First-principles data

formula & symmetry & system & method & remark & substitutional energy [eV] \\
\hline
HfTi$_{4}$Mo$_{3}$Si$_{8}$ & #25 & Ge substituting for Si (GeSi) (site 2 of 4), substituted fraction x = 1/16 & r2SCAN & doubtful: it includes the strain energy of another functional's geometry & 0.12 \\